First-principles data

1. reaction Ru(acac)* → Ru* + acac* on Al/Ru-terminated RuAl(110), acac: acetylacetonate: optB88-vdW//rev-vdW-DF2 (remark: this method puts whole depositions too far uphill) reaction energy E_rxn, non-interacting separate adsorbates -0.03 eV
2. ZnInGaO4 [R3m], B on O's site, ordered model, (3 Ga + 1 Zn)-coordinated O site, charge +3, B relaxed off the site, like an interstitial beside a vacancy, no free-carrier scattering, 1e20 defects/cm³: r2SCAN + T-matrix and Boltzmann transport (remark: this method missed its lab check on dopants that give free carriers; the defect's scattering is probably a little low; the real, disordered material conducts heat much less well; its structure depends on the supercell's size) mean phonon relaxation rate due to defect scattering at 0.5 THz 0.17 ns⁻¹, mean phonon relaxation rate due to defect scattering at 1 THz 3.1 ns⁻¹, mean phonon relaxation rate due to defect scattering at 1.5 THz 21 ns⁻¹, mean phonon relaxation rate due to defect scattering at 2 THz 81 ns⁻¹, mean phonon relaxation rate due to defect scattering at 3 THz 140 ns⁻¹, mean phonon relaxation rate due to defect scattering at 4 THz 160 ns⁻¹
3. Pt2Al3 [P-3m1], free-standing 0.75 nm diameter [10-10] nanowire, 20 atoms per repeat, as Al12Pt8: PBEsol on rescaled r2SCAN geometries (remark: not checked against measurements; partly reconstructed from the ideal cut; a lower structure may have been missed) excess energy with respect to bulk at 0 K 1.028 eV/atom, effective surface energy γ_eff at 0 K (excess energy per nominal area) 1.93 J m⁻²
4. gas-phase reaction SiHCl3 + CH3C(O)OH → SiCl3OC(CH3)(O) + H2: transition-state theory with Eckart tunneling on PW6B95-D3(BJ)//ωB97X-D3(BJ) (remark: the same calculation in ωB97M-V missed its lab check on rates) log10 k_HPL at 100 °C (k in cm³/molecule/s) -26.2, log10 k_HPL at 200 °C (k in cm³/molecule/s) -23.9, log10 k_HPL at 300 °C (k in cm³/molecule/s) -22.3, log10 k_HPL at 400 °C (k in cm³/molecule/s) -21.2
5. monoclinic HfO2(-111) chlorinated to 2.3 terminal and 6.9 bridging Cl per nm², C atom (bonded to H and 2 O) of intact adsorbed HCOOH, adsorption density 0.76 nm⁻²: r2SCAN on r2SCAN+rVV10 geometries atoms-in-molecules (AIM) charge on C in the ground state 1.68 e
6. α-cristobalite SiO2(101) with 4.9 OCH3 per nm², N atom (in C2H6N; bonded to 2 C, and to C of the surface) of reacted SiMe3(NMe2) (split into C3H9Si (on O) and C3H9N (with CH3 from the slab, with no bond to the surface)), coverage 0.61 per nm²: PBEsol ΔSCF on r2SCAN+rVV10 geometries (remark: not checked against measurements; other products may be lower) N 1s binding energy shift vs. N bound to 2 C and Si in gas-phase DMATMS 0.14 eV
7. amorphous In-Ga oxide (In:Ga = 1:2), In atom (neighbours O at 2.12, 2.12, 2.15, 2.20, 2.23 and 2.38 Å; nearest metal Ga at 3.07 Å; 2.59 Å from the defect) at interstitial H (charge +1; as a hydroxyl; nearest metals Ga at 2.4 Å, Ga at 2.5 Å, In at 2.6 Å, Ga at 2.9 Å and In at 3.3 Å): HSE06 on r2SCAN geometries (remark: such values missed their lab check, which had only other elements; a learned potential made the glass; includes a lasting rearrangement of the glass) QCC C_Q for In-115 189 MHz, EFG tensor asymmetry 0.72
8. Al4Sb3As [P-43m], Sr on Al's site, an ordered alloy, in the growth that favours it most, with chemical potentials relative to the elements of -2.3 eV for Sr and -0.42 eV for Al: r2SCAN+rVV10 with HSE06 band edges (remark: not converged with the cell's size; the defect may not keep this charge in a larger cell; not checked against measurements) charge-state +2 formation energy (EF at the VB maximum) 2.93 eV
9. amorphous GeSe2, one H2O molecule, at one cell's bottleneck, centred 1.84 Å from the nearest atom of the undisturbed glass, closest contact H to Se 2.30 Å, at the transition state: r2SCAN+rVV10 (remark: a learned potential made the glass; a lower path may be missing) maximum guest harmonic frequency in the frozen-host approximation 3690 cm^-1, 2nd highest guest harmonic frequency in the frozen-host approximation 3580 cm^-1, 3rd highest harmonic vibrational wavenumber of the guest in the rigid glass 1560 cm^-1, 4th highest harmonic normal-mode frequency of the gas species with the glass network fixed 390 cm^-1, 5th highest harmonic normal-mode frequency of the gas species with the glass network fixed 350 cm^-1, 6th highest harmonic normal-mode frequency of the gas species with the glass network fixed 340 cm^-1
10. RuAl(110)/O-terminated α-quartz SiO2(0001) coincidence interface with Al substituted on Ru sites, substituting for Ru 2.5 Å from the interface plane, one antisite atom per 1.26 nm², matched at 10:6 surface cells, rotated by 0°, SiO2 strained by 1.1% and -1%: r2SCAN (remark: not checked against measurements; an idealized interface, with no sites tried inside the SiO2; the partner has distorted; the host has moments that may be an artifact; the interface was relaxed in a higher electronic state) E_seg vs. substitutional solute in bulk RuAl (E_seg < 0: segregation favored) -2.01 eV
11. 3/4-ML F-covered GaN(0001) (ML = one F per top Ga) after uptake of 1.0 HF per nm², 1.05 nm^2 surface supercell: r2SCAN+rVV10 (remark: from a provisional projection; the polar slab has an unscreened field) mean ICOHP before surface modification of the Ga–F and Ga–N backbonds that stay unbroken (surface Ga that binds 1 of the added F atoms) -5.44 eV, average ICOHP of intact back bonds to F and N after modification, for surface Ga bonded to 1 added F -5.12 eV
12. the reaction Ir(MeCp)(cod)* + O* → Ir(cyclo[CCH2CH2CHCHCH2CH2CH])(MeCp)* + OH* on Ir(211) precovered with 7.7 O per nm², 1.82 nm² cell, cod: 1,5-cyclooctadiene: optB88-vdW//rev-vdW-DF2 (remark: the same calculation in rev-vdW-DF2 missed its lab check on clean surfaces' barriers; it binds differently on the clean surface; the clean surface's cell may differ in width) difference in gas-referenced transition-state energy between the covered and clean surfaces (covered − clean) 2.67 eV
13. atomic N adsorbed on 4H-SiC(000-1), with one H on each top C atom, 1.02/nm² coverage: r2SCAN+rVV10 (remark: a bond of the surface opens) adsorbate net charge from Bader analysis -2.00 e, change in vacuum level on adsorption 0.20 eV, absolute Hirshfeld spin moment of the adsorbate 0.11 Bohr magnetons
14. TS-4 in the aqueous HF etching of SiO2, modelled as Si-O bond cleavage in the Si(OH)F2-OSiH3 cluster, 1 further explicit water, etchant at 1 mol/L, associative path; at this point: Si-O breaks: B3LYP-D4/C-PCM (remark: a structure keeps a stray imaginary mode) d(Si–O) for the bond to the leaving group 2.485 angstrom, magnitude of the imaginary vibrational frequency 57 cm^-1
15. surface Al(CH3)2Cl splitting into Al(CH3)Cl and CH3, all adsorbed, on Al/Sc-terminated Al3Sc(111) precovered with 4.3 N(CH3)2 per nm², cell cross-section 1.16 nm^2: r2SCAN+rVV10//rev-vdW-DF2 (remark: the same calculation in rev-vdW-DF2 missed its lab check on clean surfaces' barriers; the surface itself rearranges; the layer rearranges into a higher form than its reference, and a lower one may exist; an adsorbed state may be short-lived; the saddle has no imaginary mode on a rigid slab) Ea from the adsorbed reactant 2.10 eV
16. reaction Rh(acac)(cod)* → Rh(cyclo[CH2CH2CHCHCH2CHCHCH])(acac)* + H* on Rh(211) precovered with 1.1 acac per nm², 1.78 nm² cell, acac: acetylacetonate, cod: 1,5-cyclooctadiene: rev-vdW-DF2 (remark: this method missed its lab check on clean surfaces' barriers; the clean surface was searched harder than the layer) difference in gas-referenced transition-state energy between the covered and clean surfaces (covered − clean) 0.12 eV
17. wurtzite-type AlN with calcium substituted on 8.33% and zirconium on 8.33% of the cation sites, (0001) film biaxially strained by -1%, one Al40Ca4Zr4N48 SQS, P reversal in 48 f.u., lowest path found, path unconstrained: HSE06 on r2SCAN+rVV10 geometries (remark: not checked against measurements) switching barrier Eb 70.5 meV per formula unit
18. surface-hydroxylated anatase TiO2(001) (4.7 OH_t/nm²), O atom (in C2H5O; bonded to C, and to Ti of the surface; accepting an H bond from O) of the adsorbed product of the step OH* + EtOH → OEt* + H2O, adsorption density 0.78 nm⁻²: HSE06 ΔSCF on r2SCAN+rVV10 geometries (remark: not checked against measurements; the real surface's full reconstruction is left out; the product may have lower forms) O 1s binding energy shift referenced to O bonded to H and C in gaseous ethanol -1.94 eV
19. GaAs (gallium arsenide) [F-43m], ordered alloy with P substituting for 1 of 8 As atoms, F-43m Ga8As7P cell, zero net charge, (111)[11-2] shear deformation with all other strains free to relax: PBEsol true shear stress τ at γ = 1.4% 0.50 GPa, true shear stress τ at γ = 3.5% 1.21 GPa, true shear stress τ at γ = 7% 2.26 GPa, true shear stress τ at γ = 10.5% 3.16 GPa, true shear stress τ at γ = 14% 3.90 GPa, true shear stress τ at γ = 17.5% 4.48 GPa
20. AlInP2 [P-4m2], Co_{In}: r2SCAN with HSE06 band edges (remark: this method missed its lab check) highest stable defect charge state 1 e
21. As_Si substituent at a Si dangling-bond site with three N back-bonds near the Si3N4/polar-GaN interfaces, interface 2, GaN (000-1) (N face)/amorphous Si3N4, d = 1.0 Å into the Si3N4: r2SCAN (remark: one site in one model; one charge is only metastable; the glass itself may hold the carrier; includes a wider rearrangement of the stack; the same calculation in HSE06 missed its lab check) +1/0 trap level above the GaN valence band edge -0.13 eV, -1/-2 trap level above the GaN valence band edge 2.83 eV
22. amorphous indium gallium zinc oxide with an atomic ratio of In:Ga:Zn = 5:1:6, In atom (neighbours O at 1.99, 2.03, 2.07 and 2.16 Å; nearest metal Zn at 3.16 Å; 2.38 Å from the defect) at an O vacancy (charge +2; the missing O was bonded to 3 In and 1 Ga; nearest metals In at 2.4 Å, In at 2.5 Å, Ga at 2.6 Å, In at 2.8 Å and Zn at 3.4 Å): LAK on r2SCAN geometries (remark: such values missed their lab check, which had only other elements; a learned potential made the glass) QCC C_Q for In-115 283 MHz, EFG tensor asymmetry 0.89
23. supported Ni_2 cluster on NH2- and NH-covered β-Si3N4(10-10) (4.5 and 4.5 per nm², respectively), adsorption only, no surface reaction: rev-vdW-DF2 (remark: the same calculation in r2SCAN+rVV10 missed its lab check; may include a change of the surface itself; an atom lies within the surface; a lower flat form between the capping groups may have been missed; rests on an intact structure that is metastable against reacting with the surface) E_upright/heaped − E_flat 0.00 eV
24. breaking of the Ga-N bond in a cluster model of GaN, Ga(OH)F(H2O)-NHGa(OH)2(H2O), on reaction with HF in the aqueous phase, 3 extra explicit H2O, [etchant] = 1 M, incoming ligand coordinates to the metal first: LC-ωPBE-D3(BJ)/SMD//B3LYP-D4 (remark: this method missed its lab check; includes the metal's uptake of water; the metal may hold too few waters; forms with a further bridge, which can be much lower, were left out) Gibbs free energy of the reactant complex relative to the separated reactants at 25 °C -9.5 kJ/mol, ΔG of TS1 for Ga-F bond formation at 25 °C with respect to the separate reactants 10.4 kJ/mol, ΔG of the intermediate vs. separated reactants (bond intact, new ligand other than H2O on the metal, 25 °C) -18.1 kJ/mol, G(TS2) − G(separated reactants) for the Ga–N bond-breaking step at 25 °C 47.7 kJ/mol, G_rel of the product complex (25 °C, reference: infinitely separated reactants) -32.9 kJ/mol
25. hexagonal lanthana [P-3m1], vanadium-on-lanthanum substitution, net magnetization 3 μB (q = -1), 4 μB (q = -2), metastable geometry for q = -2: r2SCAN ΔQ (-1/-2) 2.74 amu^½ Å, maximum ionic displacement between the -1 and -2 charge states 0.12 angstrom
26. individual cobalt adatom on a two-monolayer pseudomorphic rhodium film on Cu(111): transition-state theory on r2SCAN+rVV10 (remark: not checked against measurements; probably depends on the cell's size; the slab's magnetism may be an artefact; the added element's arrangement is assumed; the prefactor is assumed, and may be tenfold off) adatom hop rate per path along the easy diffusion direction at 25 °C 2.4e+09 s⁻¹, adatom hop rate per path along the easy diffusion direction at 100 °C 9.9e+09 s⁻¹, adatom hop rate per path along the easy diffusion direction at 250 °C 5e+10 s⁻¹, adatom hop rate per path along the easy diffusion direction at 400 °C 1.2e+11 s⁻¹
27. amorphous indium gallium zinc oxide with an atomic ratio of In:Ga:Zn = 1:4:1, O atom (of those within 4 Å) whose 1s level changes most at an O vacancy (charge 0): r2SCAN with half a core hole (remark: such values missed their lab check; a learned potential made the glass; some sites may ionize in a larger cell; some sites include a lasting rearrangement of the glass) averaged shift in the absorption threshold energy of the O K edge relative to the same atom without the defect, 8 sites bonded to 3 Ga -0.21 eV, mean change in the oxygen K-edge X-ray absorption onset energy of the same atom on introducing the defect (8 sites coordinated to 1 In and 2 Ga) -0.28 eV, averaged shift in the absorption threshold energy of the O K edge relative to the same atom without the defect, 3 sites bonded to 1 In, 1 Ga and 1 Zn -0.42 eV, shift in the centre of gravity of the O K-edge absorption with respect to the same atom in the absence of the defect, mean across 32 sites -0.13 eV, O K-edge XANES centroid shift vs. the same atom without the defect (min of 32 sites) -0.69 eV, O K-edge absorption centroid shift relative to the same atom without the defect, maximum over 32 sites 0.33 eV
28. θ-aluminum oxide, N_{O}–N_{O} pair, charge-state-specific ground-state geometry: DD-r2SCAN (remark: not checked against measurements) relaxation volume of the defect with charge 0 3.8 Å3, strain derivative of the formation energy in charge state 0 under tensile biaxial strain in the (001) plane -252 meV/%, dE_f/dε (uniaxial stress ∥ [100], tensile ε > 0, q = 0) -128 meV/%
29. c-boron arsenide, Ir_{B}: DD-RSH-CAM (remark: spin-orbit coupling matters here, and is left out; less sure for a partly filled d or f shell; a charge may not be stable) double donor level (2+/+) above Ev 0.12 eV, double donor level (2+/+) below Ec 1.67 eV
30. Si(111) with a full layer of F, one on each top Si atom, etch step (*Si)3Si• + PF5(g) → (*Si)3SiF + PF4(g) (the dangling bond taking F from PF5), 1.15 nm^2 surface supercell: transition-state theory on RPBE//r2SCAN+rVV10 (remark: r2SCAN+rVV10 missed its lab check on barriers; a structure isn't fully relaxed; semilocal DFT tends to lower or remove radicals' barriers) log10 of the pseudo-first-order rate constant in s⁻¹ per free site, from the gas at 1 Torr and 25 °C -21.4, log10 of the pseudo-first-order rate constant in s⁻¹ per free site, from the gas at 1 Torr and 250 °C -11.6, log10 of the pseudo-first-order rate constant in s⁻¹ per free site, from the gas at 1 Torr and 600 °C -6.1
31. CoSi2 (cobalt disilicide) [Fm-3m], random distribution of Ga on the Si sublattice, 4% of Si sites, equivalent to 2.9 per 100 total lattice sites, no thermal vibrations, isotropic average: LDA + Kubo-Greenwood on PBEsol geometries (remark: the extrapolation to zero broadening is over 20% unsure) residual resistivity ρ0 4.2 μΩ·cm, residual electrical resistivity normalized by defect concentration 1.4 μΩ cm per % of sites
32. one Re atom on free-standing monolayer 1T-TiS2 with one S vacancy in the upper face, where it lands from below: r2SCAN+rVV10 electrons lost by Re according to Bader charge analysis 0.26 e, Hirshfeld spin population of Re, N↑ − N↓ 0.66 Bohr magnetons, M_tot 1.96 Bohr magnetons, minimum Re–S separation 2.23 angstrom, minimum Re–Ti separation 2.65 angstrom